First-principles data

GGA-PBEsol gives Ra$_{\mathrm{Cs}}$ (site 2 of 2) in CsF$_{4}$Fe (space group P4/nmm, #129) (substituted fraction x = 1/4) (remark: not the ground state; doubtful: the cell's symmetry or starting geometry may have kept it from a lower structure) a calculated widest gap near the Fermi level of 0.409 eV and a calculated gap between filled and empty levels of 0.000 eV.